Task: estimate the r2SCAN result for a Zn atom (bonded to 3 O at 1.81 to 2.01 Å) in InGaZnO4 in a low-density amorphous state at 4.75 g/cm³ (quenched structure 8, no defects) (remark: such values missed their lab check; a learned potential made the glass; the sign means little, as η is near 1).
Answer: quadrupole coupling C_Q of ⁶⁷Zn -46.8 MHz and field-gradient asymmetry η 0.92